At the r2SCAN level, Bi2 O5 S1 (P1, #1) shows a net magnetic moment of 0.0 μB per atom.
At the r2SCAN level, C2 Ga1 Nb5 (Immm, #71) shows a net magnetic moment of 0.0 μB per atom.
According to r2SCANh, fayalite (Fe2SiO4) has a net magnetic moment of 0.0 μB per atom.
According to r2SCAN, Ca5ZnO6 (C2/m) has a net magnetic moment of 0.0 μB per atom.
At the r2SCANh level, Nb2 O17 Zr6 (C2, #5) shows a net magnetic moment of 0.0 μB per atom.
At the HSE06 level, Rb2SbF5 (Cmcm) shows a net magnetic moment of 0.0 μB per atom.
According to r2SCAN+rVV10, Bi1 Cd1 Pt1 (F-43m, #216) has a net magnetic moment of 0.0 μB per atom.
According to r2SCANh, Cu2 Mo1 O5 (C2/m, #12) has a net magnetic moment of 0.0 μB per atom.
According to r2SCAN+U, K1 O6 S1 V1 (P2_12_12_1, #19) has a net magnetic moment of 0.0 μB per atom.
At the r2SCAN level, Ca1 O3 Te1 (R-3, #148) shows a net magnetic moment of 0.0 μB per atom.
According to r2SCAN, CsInO2 (P63/mmc) has a net magnetic moment of 0.0 μB per atom.
According to rev-vdW-DF2, O1 Sb2 Se2 (P4/nmm, #129) has a net magnetic moment of 0.0 μB per atom.
According to r2SCAN, Hf3 N8 Zr5 (P-6m2, #187) has a net magnetic moment of 0.0 μB per atom.
At the r2SCAN level, Fe4 Mg1 (I4/m, #87) shows a net magnetic moment of 2.1 μB per atom.
At the r2SCAN+rVV10 level, Al1 Ga3 Sb4 (P-43m, #215) shows a net magnetic moment of 0.0 μB per atom.
At the r2SCAN level, Fe3 In2 Tm12 (I4/mmm, #139) (remark: 4f moments left out) shows a net magnetic moment of 0.0 μB per atom.
At the r2SCANh level, Bi2 O21 S6 (P-1, #2) shows a net magnetic moment of 0.0 μB per atom.
According to r2SCAN+rVV10, In1 Te2 (Cmcm, #63) has a net magnetic moment of 0.0 μB per atom.
According to r2SCAN+U, Ba1 Mg2 O8 V2 (I4_1/acd, #142) has a net magnetic moment of 0.0 μB per atom.
According to r2SCAN+U, SrCaNi(PO4)2 (P-1) has a net magnetic moment of 0.0 μB per atom.
At the r2SCAN level, Te6 Ti3 Tl1 (P-3m1, #164) shows a net magnetic moment of 0.0 μB per atom.
At the r2SCAN level, Sm (Fm-3m, #225) (remark: 4f moments left out) shows a net magnetic moment of 0.0 μB per atom.
At the r2SCAN level, ε-Bi2O3 (Pccn, #56) shows a net magnetic moment of 0.0 μB per atom.
At the HSE06+D3 level, Dy2 Se3 (Pnma, #62) (remark: 4f moments left out) shows a net magnetic moment of 0.0 μB per atom.
According to r2SCAN, B4 Mn2 V1 (Immm, #71) has a net magnetic moment of 0.7 μB per atom.
At the HSE06 level, As2 O8 Pb3 (P2_1/c, #14) shows a net magnetic moment of 0.0 μB per atom.
According to r2SCAN, Ce1 Ge1 Si1 (I4_1md, #109) (remark: the magnetic order is undecided) has a net magnetic moment of 0.0 μB per atom.
According to r2SCAN, B6 Ra1 (Pm-3m, #221) has a net magnetic moment of 0.0 μB per atom.
According to r2SCAN, Ga1 I3 O9 (P6_3, #173) has a net magnetic moment of 0.0 μB per atom.
At the r2SCAN+rVV10 level, O2 Se1 Y2 (P-3m1, #164) shows a net magnetic moment of 0.0 μB per atom.
At the r2SCAN level, Ti3Mo2Si3 (Amm2) (remark: the magnetic order is undecided) shows a net magnetic moment of 0.0 μB per atom.
According to r2SCAN+rVV10, CuAuIn2Te2Se2 (C2) has a net magnetic moment of 0.0 μB per atom.